Formula & Case & Functional & Remark & Isotropic ⁸⁹Y hyperfine coupling a [MHz] & Axial ⁸⁹Y hyperfine coupling b (A∥ = a + 2b) [MHz] \\
\hline
C-type yttrium oxide & v_Y–N_O complex, charge -1, spin 1/2, on the Y site with 6 O at a mean 2.28 Å, about C1 symmetry, nucleus: Y with 5 O at 2.14 to 2.29 Å, 3.48 Å from the atom with the most spin & HSE06 & this charge is never the stable one; the isotropic part lacks core polarization & -0.27 & -0.30 \\